free-standing (110) slab of polar orthorhombic (Pca21) HfO<sub>2</sub> with 8 cation layers, polar axis c, at -3% biaxial strain, bare by r2SCAN+rVV10 (remark: not checked against measurements; it may have no barrier to the lower form; only metastable) => mean cation q<sub>Bader</sub> (cation layer 1 from the surface, two-face average) 2.57 e, mean cation q<sub>Bader</sub> (cation layer 2 from the surface, two-face average) 2.63 e, mean cation q<sub>Bader</sub> (cation layer 3 from the surface, two-face average) 2.65 e, mean cation q<sub>Bader</sub> (cation layer 4 from the surface, two-face average) 2.65 e